{"compound": "nickel zinc antimonide Ni4ZnSb", "space_group": "C2/m", "method": "PBEsol", "density of states within about 0.2 eV of the Fermi level [states/eV per atom]": 0.666, "shear modulus (Hill average) [GPa]": 51.81, "Young's modulus (Hill average) [GPa]": 141.9, "Poisson's ratio (Hill average)": 0.369, "longitudinal speed of sound in a polycrystal [km/s]": 5.117, "transverse speed of sound in a polycrystal [km/s]": 2.331}
{"compound": "PbSi3C6", "space_group": "Cm", "system": "under 10 GPa pressure", "method": "r²SCAN", "density of states within about 0.2 eV of the Fermi level [states/eV per atom]": 0.156}
{"compound": "lanthanum nickel oxide LaNiO4", "space_group": "P-1", "system": "+2% uniaxial strain parallel to [001]", "method": "PBEsol", "density of states within about 0.2 eV of the Fermi level [states/eV per atom]": 0.529, "spin polarisation near the Fermi level [%]": -77.41, "largest spin moment on one atom [μB]": 0.517, "energy relative to the unstrained cell [meV/atom]": 1.301, "uniaxial stress, positive in tension [GPa]": 1.722}
{"compound": "Y2SbO2", "space_group": "I4/mmm", "method": "LDA", "density of states within about 0.2 eV of the Fermi level [states/eV per atom]": 0.128, "shear modulus (Hill average) [GPa]": 42.39, "Young's modulus (Hill average) [GPa]": 109.5, "elastic constant C11 [GPa]": 167.7, "elastic constant C12 [GPa]": 74.83, "elastic constant C13 [GPa]": 43.96}
{"compound": "lutetium monosilicide", "space_group": "Cmcm", "system": "using the ScSi cell parameters", "method": "PBEsol", "density of states within about 0.2 eV of the Fermi level [states/eV per atom]": 0.442, "mean Fermi velocity [10⁵ m/s]": 5.054, "Drude plasma energy (mean over directions) [eV]": 4.348, "resistivity times mean free path, ρλ (mean over directions) [10⁻¹⁶ Ω m²]": 14.51}
{"compound": "calcium cadmium tin nitride Ca2CdSnN", "space_group": "P4/mmm", "method": "HSE06", "density of states within about 0.2 eV of the Fermi level [states/eV per atom]": 0.446}
{"compound": "Sc2GeSe", "space_group": "R-3m", "method": "HSE06", "density of states within about 0.2 eV of the Fermi level [states/eV per atom]": 0.125}
{"compound": "intermetallic AgInSn", "space_group": "R-3m", "method": "r2SCAN+SOC", "density of states within about 0.2 eV of the Fermi level [states/eV per atom]": 0.393}
{"compound": "intermetallic ZrCdAg2", "space_group": "I-4m2", "method": "HSE06", "density of states within about 0.2 eV of the Fermi level [states/eV per atom]": 0.324, "mean Fermi velocity [10⁵ m/s]": 5.973}
{"compound": "TiCu2Al", "space_group": "F-43m", "system": "on the lattice of TiCu2Ga", "method": "PBEsol", "density of states within about 0.2 eV of the Fermi level [states/eV per atom]": 0.575, "mean Fermi velocity [10⁵ m/s]": 3.321, "Drude plasma energy (mean over directions) [eV]": 4.025, "resistivity times mean free path, ρλ (mean over directions) [10⁻¹⁶ Ω m²]": 11.35}
{"compound": "tantalum carbide Ta3C2", "space_group": "R-3m", "method": "LDA (VWN)", "density of states within about 0.2 eV of the Fermi level [states/eV per atom]": 0.302}
{"compound": "Mg2Rh4GaSi", "space_group": "P4/mmm", "method": "optB88-vdW", "density of states within about 0.2 eV of the Fermi level [states/eV per atom]": 0.197}
{"compound": "W2MoGeC4", "space_group": "P3m1", "system": "(11-20)-plane biaxial strain: -0.5%", "method": "AM05", "density of states within about 0.2 eV of the Fermi level [states/eV per atom]": 0.527}
{"compound": "intermetallic Nb3Pd2", "space_group": "I4/mmm", "system": "(001)-plane biaxial strain: -1.5%", "method": "HSE06", "density of states within about 0.2 eV of the Fermi level [states/eV per atom]": 0.577, "energy relative to the unstrained cell [meV/atom]": 8.470, "mean in-plane stress, positive in tension [GPa]": -5.849}
{"compound": "intermetallic Pt3Rh", "space_group": "Pm-3m", "method": "LDA+SOC", "density of states within about 0.2 eV of the Fermi level [states/eV per atom]": 1.638}
{"compound": "intermetallic Sc3RuPt2", "space_group": "P4/mmm", "method": "WC", "density of states within about 0.2 eV of the Fermi level [states/eV per atom]": 0.378}